wurtzite GaN in P63mc, No. 186, complex of Mn replacing Ga and Si replacing Ga, charge +1, Cs symmetry, local vibrational mode: the 7th highest of 8, in a phonon gap by DFT (r2SCAN) -> fraction of the mode's kinetic energy localized on the defect's Si atom 0.40, fractional contribution to the kinetic energy of the mode from one nitrogen atom located 1.75 Å from the defect silicon 0.11, fractional contribution to the mode kinetic energy from a Mn atom in the neighbourhood of the defect 0.07, fraction of the mode's kinetic energy on an N atom 1.78 Å from the defect's Si (larger fraction of 2 such atoms) 0.07, kinetic energy distribution (KED) fraction for the more weakly contributing of 2 N atoms located 1.78 Å from the defect Si 0.06, fractional contribution to the kinetic energy of the mode from one nitrogen atom located 1.79 Å from the defect silicon 0.05
α-cristobalite SiO2(101) with 4.9 single silanols per nm², band of the Si-O stretch of OH bonded to Hf and Si (one mode per cell) at the reacting site after the step O-HfI3* + H2O → O-HfI2(OH)* + HI (earlier: HfI4 binds at O-H and loses I as HI), 1.6 nm² cell by r2SCAN+rVV10 (remark: the product may have lower forms) -> mean bond length ⟨r⟩ of the stretching bonds 1.681 Å, longitudinal interatomic force constant (Cartesian IFC) of the bond 17.9 eV/Å²
a-In-Zn-O (cation ratio In:Zn = 1:5), O atom (bonded to 4 Zn; 2.61 Å from the defect) at an O vacancy with one H 2.6 Å away (charge +1; as H on metal; the missing O was bonded to 1 In and 3 Zn; the metals nearest to the vacant site are Zn at 2.4 Å, Zn at 2.6 Å, Zn at 2.7 Å, In at 2.9 Å and Zn at 3.1 Å) by DFT (r2SCAN) (remark: not checked against measurements; a learned potential made the glass; includes a lasting rearrangement of the glass; without the cell's charged background, about 0.2 eV higher per unit of positive charge; with the core hole its sign may differ) -> O 1s binding energy shift without final-state effects, relative to the O average in the defect-free film 0.09 eV, initial-state contribution to the O 1s binding energy shift, referenced to the same atom with no defect present 0.29 eV
MoP in P-6m2, No. 187, Bi diffusion via vacancies, P sublattice, paired with V_P, rich limits at the elemental references or the onset of spontaneous vacancy formation, other compounds not considered by RPBE on r2SCAN geometries (remark: the same calculation in r2SCAN missed its lab check; diffusion in real samples may be far faster) -> activation energy for diffusion including vacancy formation in the molybdenum-rich limit 3.81 eV, activation energy for diffusion including vacancy formation in the phosphorus-rich limit 5.07 eV
hafnon (HfSiO4), complex of P replacing Si and the Hf vacancy, charge 0, spin 1/2, about C1 symmetry, nucleus: O with 1 Si at 1.70 Å and 1 Hf at 2.36 Å, with the most spin by DD-PBE0 on HSE06 geometries (remark: this charge is never the stable one) -> Fermi contact hyperfine coupling a_iso of ¹⁷O -41.1 MHz, uniaxial hyperfine constant b of the oxygen-17 nucleus (A∥ = a + 2b) -132 MHz, ¹⁷O quadrupolar coupling constant C_Q -15.0 MHz, Voronoi spin population of the atom 0.897 electrons
hydroxylated monoclinic HfO2(-111), with 2.3 terminal OH and 2.3 bridging OH per nm², Cl atom (bonded to Hf of the surface; accepting an H bond from O) of reacted SiMe2Cl2 (split into C2H6ClSi (on Hf and O) and Cl (on Hf)), coverage 0.76 per nm² by r2SCAN ΔSCF on r2SCAN+rVV10 geometries (remark: its lab check passed, but had no case like this; other products may be lower) -> Cl 2p3/2 core-level binding energy (CLBE, from the surface's pre-adsorption vacuum level, aligned to one measured peak) 202.91 eV
interstitial hydrogen close to the interface of a-Al2O3 on 1L MoS2, 0.1 Å from interface 2 on the monolayer MoS2 side, q = +1: bonded to 1 O, q = -1: bonded to 1 Al by r2SCAN+rVV10 (remark: one site in one model; one charge is only metastable; includes a wider rearrangement of the stack; its depth differs with its charge; the same calculation in HSE06 missed its lab check) -> trap energy above the valence band of 1L MoS2, +1/-1 transition 3.22 eV
zincblende SiC, Mo replacing Si, 3C polytype, charge 0, spin 1, about Td symmetry, nucleus: Mo with 4 C at 2.03 Å, part of the defect and with the most spin by r2SCAN on HSE06 geometries -> Voronoi spin population of the atom 1.519 electrons
InAl3As4 in P-43m, Na on In's site, an ordered alloy by hybrid DFT (HSE06) (remark: a further charge may be stable) -> most positive thermodynamically stable charge state 0.00 e, lowest thermodynamically stable charge state -2 e
H-containing amorphous SiOCN (11 at.% H, simulated as Si40O40N18C10H14), reaction Si-O + HBr → Si-Br + H-O of one molecule with one Si-O bond, local geometry of one site selected for a low transition state: Si–O 1.63 Å, Si–O–Si 156°, 4 O nearest neighbours at the attacked Si, 2 Si at the leaving O by r2SCAN on r2SCAN+rVV10 geometries (remark: the same calculation in r2SCAN+rVV10 missed its lab check on reaction energies; the glass is a bond-switching model) -> net reaction energy E_rxn (reference: molecule in vacuum and empty glass matrix, negative values favorable) 0.37 eV
Ti–O bond cleavage by F⁻ in the titanium silicate cluster model Ti(OSiH3)2(OH)-OSiH3 in aqueous solution, 3 extra explicit H2O, [etchant] = 1 M, incoming ligand coordinates to the metal first by ωB97M-V/C-PCM//B3LYP-D4 (remark: this method missed its lab check; the metal has fewer neighbors than in many solids, so may react far more easily than its film; the metal may hold too few waters; ωB97M-V's barriers on metals are below measured ones; forms with a further bridge, which can be much lower, were left out) -> overall free-energy barrier ΔG‡ (25 °C, largest climb from the reactants or any earlier minimum) 56.6 kJ/mol, decadic logarithm of the Eyring–Polanyi rate per bond in s⁻¹ at 25 °C with etchant at 1 mol dm⁻³ 2.9
initially bare Ir(100), after adsorbing 13.6 S per nm², reaction S(g) → S(surface), 1.18 nm² cell by r2SCAN+rVV10 (remark: this method missed its lab check; a rebuilt layer, which a real surface needn't reach) -> average reaction energy from zero to this coverage -4.48 eV
a-Al2O3 on a-InGaZnO4, Ga atom (bonded to 4 O at 1.82 to 1.92 Å; 2.3 Å from the defect's centre; 1.2 Å into the amorphous InGaZnO4 from the interface) at an O vacancy with added H and F (charge +2; 0.6 Å into the amorphous InGaZnO4 from the interface) in a stack by HSE06 ΔSCF (remark: atoms' shifts narrowly missed their lab check; one small model of the interface; includes a wider rearrangement of the stack; an unsure alignment) -> ΔE_B(Ga 2p) referenced to the average line position inside the a-InGaZnO4 layer without the defect 0.84 eV
reaction Rh(CH2CHCH2)3* + O* → Rh(CH2CHCH2)2(CH2CHCH)* + OH* on the Rh(100) surface by RPBE//rev-vdW-DF2 (remark: this method puts whole depositions too far uphill; a bond is so stretched that an adsorbate may be little more than its pieces) -> ΔE of reaction with adsorbates at infinite separation -0.50 eV
amorphous In-Zn oxide (In:Zn = 5:1), H atom (neighbours Zn at 1.64 Å (which has 2 O), In at 1.91 Å (6 O); nearest O at 2.35 and 2.39 Å) at an O vacancy with one H 2.3 Å away (charge -1; as H on metal; the missing O was bonded to 1 In and 2 Zn; the metals nearest to the vacant site are Zn at 1.5 Å, Zn at 1.6 Å, In at 1.8 Å, In at 3.0 Å and In at 3.7 Å) by DFT (r2SCAN) (remark: such values missed their lab check, which had only other elements; a learned potential made the glass; it may ionize in a larger cell; metals trap two of the electrons, and in HSE06 such forms are almost never as stable as charge +1) -> ²H quadrupole coupling constant C_Q 0.067 MHz, electric-field-gradient (EFG) asymmetry η 0.34
In occupying a lattice site of Si with additional H near the interface between a film of HfO2 and its Si(001) substrate, 3.0 Å deep in Si, interface 1, top HfO2/Si(001) interface by TASK (remark: one site in one model; shallow levels aren't counted; its depth differs with its charge) -> charge state stable for all Fermi levels in the Si band gap 1 e
CH3CH(CH3)NC(CH3)NC(CH3)CH3* → CH3CH(CH2)NC(CH3)NC(CH3)CH3* + H* on the Al-terminated NiAl(100) surface by r2SCAN+rVV10//rev-vdW-DF2 (remark: not checked against measurements) -> ΔE of reaction with adsorbates at infinite separation -0.68 eV
interstitial O near the interface of amorphous HfO2 on amorphous InGaZnO4, 6.9 Å into the amorphous InGaZnO4 from interface 2, bonded to 1 In + 1 O + 1 Zn at charge 0, bonded to 1 Ga + 3 Zn at charge -2 by hybrid DFT (HSE06) (remark: one site in one model; a metastable level; the glass itself may hold the carrier; includes a wider rearrangement of the stack; the defect moves or rebonds away from this site; not converged with the cell's size; its depth differs with its charge; this method missed its lab check; includes rebonding) -> vertical CTL (-1 → -2) referenced to the VBM of a-InGaZnO4 2.92 eV, reorganisation energy released in charge state -2 after vertical charge transition from -1 1.99 eV, mass-weighted distortion ΔQ (-1/-2) 29.8 amu^½ Å
wurtzite AlN in P63mc, No. 186, complex of Ca replacing Al and Zn replacing Al, charge -1, spin 1/2, about Cs symmetry, nucleus: N with 4 Al at 1.86 to 1.91 Å, 2.79 Å from the atom with the most spin, mean of 2 alike by r2SCAN on HSE06 geometries (remark: the sign means little, as η is near 1) -> ¹⁴N nuclear quadrupole coupling constant -0.22 MHz
single adatom of Co on Al(111) with one quarter of its top-layer sites taken by Ti by RPBE (remark: the same calculation in r2SCAN+rVV10 missed its lab check on metal adatoms; the adatom is metastable, as it's lower once it enters or rearranges the surface; functionals disagree on its spin; the added element's arrangement is assumed) -> energy of adsorption from the free atom (negative for stable adsorption) -3.106 eV
clean RuAl(110), surface Al atom (bonded to 6 Ru and 3 Al, and to C and 2 Co of the adsorbate; level with the adsorbate-free surface's top heavy atom) beside intact adsorbed dicobalt hexacarbonyl tert-butylacetylene, θ = 1.00 nm⁻² by r2SCAN ΔSCF on r2SCAN+rVV10 geometries (remark: its lab check passed, but had no case like this; partly dissociated, with a bond stretched by over 18%; its calibration, in a metal, may not carry over; at best metastable, as a reacted form is lower) -> Al 2p3/2 binding energy (referenced to the Fermi level, calibrated to one measured line) 72.11 eV
Ge diffusion along the (11-21)[1-100] symmetric tilt grain boundary in hcp Ru by DFT (r2SCAN) (remark: this method missed its lab check) -> energy of substitutional Ge above the most favourable Ge configuration there 0.00 eV, energy of the Ge–vacancy complex on Ru sites above the most stable Ge configuration there 1.59 eV
chlorine-terminated Si0.5Ge0.5 (100) in the 2×1 reconstruction with singly capped dimer atoms, one impact of a neutral 50 eV Kr atom, incident at 0° to the surface normal, trajectory 0.53 Å from Cl (height 2.0 Å above the top) and 1.22 Å from a top-level Ge, 0 K slab by r2SCAN molecular dynamics (remark: the slab is thin for this impact; one trajectory, not a mean) -> final kinetic energy E_k of the atoms left behind after a 570 fs simulation 7.24 eV, ΔPE at the last time step (570 fs) 17.18 eV, energy extracted by the damping forces emulating the rest of the solid over the whole 570 fs run 23.78 eV
P63mc 4H-SiC with 6.25% V occupancy of the Si sublattice (3.0×10²¹ cm⁻³), periodic array of neutral dopants, site beside 4 C (quasi-cubic), at the undoped r2SCAN lattice, no spin-orbit coupling by HSE06 on r2SCAN geometries (remark: not checked against measurements) -> shift of the lowest majority-spin component of the split CBM relative to the undoped CBM -0.155 eV, majority-spin spectral weight of the lowest CBM sublevel 50 %, ΔE on doping (2nd-lowest sublevel of the split CB edge, majority spin) 0.072 eV, spectral weight of the second-lowest CBM-derived level (majority spin) 32 %
CH3 adsorbed at Co/Si-terminated CoSi(100) with 3.2 nm⁻² of pre-adsorbed Me-amd, 1.56 nm² cell, Me-amd: N,N'-dimethylacetamidinate by RPBE//rev-vdW-DF2 (remark: the same calculation in rev-vdW-DF2 missed its lab check on clean surfaces; the layer has a lower arrangement that the search missed; the clean surface's cell may differ in width) -> E_ads − E_ads(clean surface), positive if weaker 0.58 eV
baddeleyite (ZrO2), In replacing Zr, charge +1, spin 1, about C1 symmetry, nucleus: O with 3 Zr at 2.05 to 2.18 Å, 2.7 Å from the atom with the most spin by DD-PBE0 on HSE06 geometries (remark: a lower, rearranged state exists) -> Fermi contact hyperfine coupling a_iso of ¹⁷O -5.76 MHz, uniaxial hyperfine constant b of the oxygen-17 nucleus (A∥ = a + 2b) -6.80 MHz, ¹⁷O quadrupolar coupling constant C_Q -1.61 MHz, Voronoi spin population of the atom 0.080 electrons
V_Ga near the interface of SiO2 on the polar faces of Al0.25Ga0.75N, depth 5.8 Å into Al0.25Ga0.75N from interface 1 (metal-face Al0.25Ga0.75N(0001)/SiO2 interface), bonded to 4 N by hybrid DFT (HSE06) (remark: one site in one model; a broken-symmetry spin state; this method missed its lab check) -> Fermi-contact term A_iso for N-14, atom of highest spin density, q = 0 33.9 MHz
hydroxylated wurtzite ZnO(0001), with 5.6 bridging OH per nm², O atom (in C2H6InO; bonded to H and In, and to Zn of the surface) of the adsorbed product of the step O-InEt2* + H2O → O-InEt(OH)* + C2H6 (earlier: InEt3 binds at O-H and loses Et as C2H6), coverage 0.92 per nm² by PBEsol ΔSCF on r2SCAN+rVV10 geometries (remark: its lab check passed, but had no case like this; the slab has an unscreened polarization field; the slab's own field lowers the top's lines by roughly 0.2 eV against the substrate's; the product may have lower forms) -> O 1s core-level binding energy (CLBE, from the surface's pre-adsorption vacuum level, aligned to one measured peak) 534.65 eV, ΔBE(O 1s) vs. the substrate peak 1.13 eV
wurtzite InN in P63mc, Pd on In's site by DD-RSH-CAM (remark: this charge state isn't settled) -> Pd–N nearest-neighbour bond length for charge +3 1.80 Å, magnitude of the Pd displacement from its lattice site for defect charge +3 0.61 Å
alpha-Al2O3 in R-3c, No. 167, complex of Y replacing Al and interstitial O, charge +2, spin 1, about C1 symmetry, nucleus: O with 3 Al at 1.88 to 2.00 Å and 1 O at 2.16 Å, with the most spin by r2SCAN on HSE06 geometries -> ¹⁷O quadrupolar coupling constant C_Q -9.70 MHz, Voronoi spin population of the atom 0.608 electrons
the reaction SiH3N(CH3)2* → N(CH3)2* + SiH3* on Si-terminated C54-TiSi2(111) precovered with 5.9 I per nm², 1.36 nm² cell by RPBE//rev-vdW-DF2 (remark: the layer has a lower arrangement that the search missed; the surface itself rearranges; it binds differently on the clean surface; the clean surface's value is doubtful) -> E_TS(covered) − E_TS(clean), both relative to the gas phase 1.61 eV
beta-Ga2O3, complex of Li replacing Ga and Si replacing Ga, minimum-energy configuration at every charge state by hybrid DFT (HSE06) (remark: the supercell may bias an open shell's anisotropy; its two charges lie on unlike sites or axes; not checked against measurements) -> (0/-1) charge transition level above the VBM at -1.5% hydrostatic volume change 1.359 eV, (0/-1) charge transition level above the VBM at +1.5% hydrostatic volume change 1.315 eV, ε(0/-1) − E_VBM at -2% biaxial (001) strain 1.320 eV, ε(0/-1) − E_VBM at +2% biaxial (001) strain 1.256 eV, CTL (0/-1) referenced to the valence band edge at -1% strain, uniaxial loading along [100] 1.321 eV, CTL (0/-1) referenced to the valence band edge at +1% strain, uniaxial loading along [100] 1.352 eV